Formula & Case & Theory & Remark & Result \\
\hline
clean GaAs(110) & reaction Sn (adatom) + Ga (top layer) → Sn (top layer) + Ga (adatom) (an adatom's exchange into the top layer), 1.35 nm² cell & r2SCAN+rVV10 & - & ZPE contribution to the activation energy -0.02 eV; zero-point correction to ΔE_rxn -0.01 eV \\
Si(100)-(2×1), with one H on each dimer atom & etch step (*Si)SiF3 + HF(g) + H2O(g) → *SiH + H2O(g) + SiF4(g) (HF breaking the last Si-Si back bond, with H2O as the proton's relay; once the site has reacted with 2 HF), 1.18 nm² cell & r2SCAN+rVV10 & - & zero-point correction to the activation barrier from the adsorbed state 0.02 eV; ZPVE correction to the saddle-point energy relative to isolated reactants 0.18 eV; ZPE correction to the co-adsorption energy of the two molecules in the pre-reaction state 0.16 eV; ΔZPE of reaction (separated reactants → separated products) 0.02 eV \\
AlN(10-10), with one NH2 on each top Al and one H on each top N & reaction N-H* + ZnEt2 → N-ZnEt* + C2H6 (first ligand exchange), 0.93 nm² cell & r2SCAN+rVV10 & - & zero-point energy correction to the activation energy from the adsorbed state -0.07 eV; ΔE_ZPE of the TS with respect to the separated reactants -0.07 eV; ZPE(adsorbed state before reaction) − ZPE(separated reactants) 0.00 eV; ΔZPE of reaction (separated reactants → separated products) 0.01 eV \\
amorphous SiO2 with 4.1 OH per nm² & etch step (*O)Si(OH)3 + H2O(g) → *OH + Si(OH)4(g) (H2O breaking the last Si-O back bond; once the site has reacted with 2 H2O), at the Si that starts bonded to O at 1.61, O at 1.61, O at 1.63 and O at 1.65 Å, whose 1.63 Å bond breaks, 1.45 nm² cell & r2SCAN+rVV10 & one patch of a glass that a learned potential made; one site of one small amorphous model; the surface is metastable, as it has a lower form & ZPE correction to the activation energy from the adsorbed state -0.06 eV; ΔE_ZPE of the transition state vs. separated reactants 0.02 eV; ΔE_ZPE of adsorption into the pre-reaction state 0.08 eV; ΔZPE of reaction (isolated reactants to isolated products) 0.00 eV \\
chlorinated monoclinic HfO2 (-111) slab, with terminal Cl at 2.3 per nm² and bridging Cl at 6.9 per nm² & etch step *HfCl2 + HCl(g) → *HfCl2-Cl + H (on 1 O) (HCl splitting its H-Cl bond), at a site where one Hf atom starts bonded to O at 1.98, O at 2.03, O at 2.06, O at 2.17, O at 2.31, Cl at 2.42, Cl at 2.73 Å, 1.31 nm² cell & r2SCAN+rVV10 & includes the strain of a crowded layer & zero-point correction to the activation barrier from the adsorbed state -0.03 eV; ZPVE correction to the saddle-point energy relative to isolated reactants 0.01 eV; ZPE correction to E_ads before reaction 0.04 eV; zero-point vibrational energy correction to the reaction energy, separated reactants to product 0.15 eV \\
(2×2) oxygen-covered Ru(0001) surface at 1/4 monolayer coverage in hcp sites & reaction Ru(dmbd)(CO)3 → Ru(dmbd)(CO)2* + CO* (dissociative adsorption; dmbd = 2,3-dimethylbutadiene), in-plane supercell area 1.01 nm² & r2SCAN+rVV10 & - & zero-point energy correction to the activation energy from the adsorbed state -0.04 eV; ΔE_ZPE of the TS with respect to the separated reactants -0.05 eV; ZPE(adsorbed state before reaction) − ZPE(separated reactants) -0.01 eV; zero-point vibrational energy (ZPVE) correction to the reaction energy of the product relative to the separated reactants -0.01 eV \\
clean Si(001)-2×1 & reaction SnH4(g) → SnH3* + H* (dissociative adsorption) at the two atoms of one dimer (bare Ge and bare Ge), 2.36 nm² cell & r2SCAN+rVV10 & - & zero-point energy correction to the activation energy from the adsorbed state -0.01 eV; ΔE_ZPE of the TS with respect to the separated reactants 0.02 eV; ZPE(adsorbed state before reaction) − ZPE(separated reactants) 0.04 eV; zero-point vibrational energy (ZPVE) correction to the reaction energy of the product relative to the separated reactants 0.06 eV \\
Mo(110) at a terrace loading of 3.6 F/nm² & etch step *MoOF2 + *F → MoOF3(g) (the Mo is an adatom, and takes F from the terrace), 1.12 nm² slab cell & r2SCAN+rVV10 & - & zero-point-energy contribution to the activation barrier -0.01 eV \\